DFT results

With r2SCAN+SOC, we obtain for Hg3BeSeTe3 in No. 25 a volume of 30.1 Å³/atom.